{"compound": "Bi₂Sb₂SeSTe₄", "space_group": "No. 10", "method": "HSE06+D3(BJ)", "atomic volume [A^3/atom]": 29.1}